Computed values

| formula | symmetry | theory | result |
|---|---|---|---|
| K2MnInCl6 | P-1 | r2SCAN+U+rVV10 | nearest neighbours (Mn–Cl) 2.39 Å; nearest neighbours (In–Cl) 2.48 Å; nearest neighbours (K–Cl) 3.08 Å |
| BaYbIr2N2 | P-4m2 | r2SCAN meta-GGA | nearest neighbours (Ir–N) 1.88 Å; nearest neighbours (Yb–N) 2.48 Å; nearest neighbours (Ba–N) 2.94 Å |
| orthorhombic CmP3O9 | C2221 | r2SCAN meta-GGA | nearest neighbours (P–O) 1.48 Å; nearest neighbours (Cm–O) 2.37 Å |
| Hf2Mn3Ge | P63/mmc | r2SCAN meta-GGA | nearest neighbours (Mn–Mn) 2.53 Å; nearest neighbours (Mn–Ge) 2.57 Å; nearest neighbours (Hf–Mn) 2.90 Å |
| HfPd6Au2 | C2/m | r2SCAN meta-GGA | nearest neighbours (Hf–Pd) 2.74 Å; nearest neighbours (Pd–Pd) 2.74 Å; nearest neighbours (Pd–Au) 2.76 Å |
| orthorhombic Ca3Zn2In9 | Immm | r2SCAN meta-GGA | nearest neighbours (Zn–In) 2.86 Å; nearest neighbours (In–In) 2.88 Å; nearest neighbours (Ca–Zn) 3.27 Å; nearest neighbours (Ca–In) 3.36 Å |
| tetragonal MnPtCu2 | I-4m2 | r2SCAN meta-GGA | nearest neighbours (Mn–Cu) 2.64 Å; nearest neighbours (Mn–Pt) 2.64 Å; nearest neighbours (Pt–Cu) 2.64 Å |
| Cs2NaInP2 | Ibam | r2SCAN+rVV10 | nearest neighbours (In–P) 2.64 Å; nearest neighbours (Na–P) 2.94 Å; nearest neighbours (Cs–P) 3.59 Å |
| tetragonal Ir3PtGa4 | P4/mmm | r2SCAN meta-GGA | nearest neighbours (Ir–Ga) 2.62 Å; nearest neighbours (Pt–Ga) 2.73 Å |
| monoclinic CuInF6 | C2/m | r2SCAN+rVV10 | nearest neighbours (Cu–F) 1.86 Å; nearest neighbours (In–F) 2.06 Å |
| monoclinic Fe4Rh5Pd2 | C2/m | r2SCAN meta-GGA | nearest neighbours (Fe–Rh) 2.51 Å; nearest neighbours (Fe–Pd) 2.54 Å |
| monoclinic CeZrF7 | P21 | r2SCAN+U | nearest neighbours (Zr–F) 2.01 Å; nearest neighbours (Ce–F) 2.28 Å |
| tetragonal Cs2RbCu2F7 | I4/mmm | r2SCAN meta-GGA | nearest neighbours (Cu–F) 1.90 Å; nearest neighbours (Rb–F) 2.87 Å; nearest neighbours (Cs–F) 2.98 Å |
| monoclinic K2PaNp2S6 | C2/m | r2SCAN+rVV10 | nearest neighbours (Pa–S) 2.73 Å; nearest neighbours (Np–S) 2.80 Å; nearest neighbours (K–S) 3.21 Å |
| Cs6Au2I3Cl | C2/m | r2SCAN+rVV10 | nearest neighbours (Cs–Cl) 3.51 Å; nearest neighbours (Cs–Au) 3.60 Å; nearest neighbours (Cs–I) 3.78 Å |
| trigonal CePuPt2As2 | P-3m1 | r2SCAN meta-GGA | nearest neighbours (Pt–As) 2.50 Å; nearest neighbours (Pu–As) 3.15 Å; nearest neighbours (Ce–Pt) 3.19 Å |
| La7PtCl12 | R-3 | r2SCAN+rVV10 | nearest neighbours (La–Cl) 2.86 Å; nearest neighbours (La–Pt) 2.86 Å |
| CaRhPd2B | P4/mmm | r2SCAN meta-GGA | nearest neighbours (Rh–B) 2.07 Å; nearest neighbours (Pd–B) 2.13 Å; nearest neighbours (Ca–Pd) 2.97 Å |
| monoclinic Rb5Li6B11O22 | C2 | r2SCAN meta-GGA | nearest neighbours (B–O) 1.33 Å; nearest neighbours (Li–O) 1.84 Å; nearest neighbours (Rb–O) 2.70 Å |
| Li3Ni3MnO8 | P-1 | r2SCAN+U | nearest neighbours (Ni–O) 1.86 Å; nearest neighbours (Mn–O) 1.92 Å; nearest neighbours (Li–O) 2.02 Å |
| triclinic C8H15N3O3S | P-1 | r2SCAN+rVV10 | nearest neighbours (H–N) 1.02 Å; nearest neighbours (C–H) 1.09 Å; nearest neighbours (O–N) 1.25 Å; nearest neighbours (C–N) 1.32 Å; nearest neighbours (C–C) 1.35 Å; nearest neighbours (C–S) 1.73 Å |
| tetragonal Ba2Zn5Al3 | P-4m2 | r2SCAN meta-GGA | nearest neighbours (Zn–Zn) 2.61 Å; nearest neighbours (Al–Al) 2.70 Å; nearest neighbours (Zn–Al) 2.70 Å; nearest neighbours (Ba–Al) 3.48 Å |
| tetragonal CaMg4Au5 | P4/mmm | r2SCAN meta-GGA | nearest neighbours (Mg–Au) 2.82 Å; nearest neighbours (Ca–Au) 3.12 Å |
| NpBe13 | Fm-3c | r2SCAN meta-GGA | nearest neighbours (Be–Be) 2.15 Å; nearest neighbours (Np–Be) 3.01 Å |
| monoclinic Ag2IrF8 | C2/m | r2SCAN+rVV10 | nearest neighbours (Ir–F) 1.89 Å; nearest neighbours (Ag–F) 2.20 Å |
| triclinic SrCu(SO4)2 | P-1 | r2SCAN meta-GGA | nearest neighbours (S–O) 1.46 Å; nearest neighbours (Cu–O) 1.98 Å; nearest neighbours (Sr–O) 2.74 Å |
| Ba7Cu3H17 | P31c | r2SCAN meta-GGA | nearest neighbours (Cu–H) 1.62 Å; nearest neighbours (H–H) 2.33 Å; nearest neighbours (Ba–H) 2.49 Å |
| BiCuNpO6 | Cc | r2SCAN+U | nearest neighbours (Np–O) 1.91 Å; nearest neighbours (Cu–O) 1.94 Å; nearest neighbours (Bi–O) 2.26 Å |
| orthorhombic Ag7Zn2Al2 | Imm2 | r2SCAN meta-GGA | nearest neighbours (Ag–Al) 2.63 Å; nearest neighbours (Ag–Zn) 2.64 Å |
| orthorhombic ScHfB4 | Immm | r2SCAN meta-GGA | nearest neighbours (B–B) 1.81 Å; nearest neighbours (Sc–B) 2.51 Å; nearest neighbours (Hf–B) 2.52 Å |
| SrMo6Se4S4 | P1 | r2SCAN meta-GGA | nearest neighbours (Mo–S) 2.37 Å; nearest neighbours (Mo–Se) 2.56 Å; nearest neighbours (Sr–S) 2.89 Å |
| monoclinic Rb3PrPm2S6 | C2/m | r2SCAN+rVV10 | nearest neighbours (Pm–S) 2.84 Å; nearest neighbours (Pr–S) 2.88 Å; nearest neighbours (Rb–S) 3.31 Å |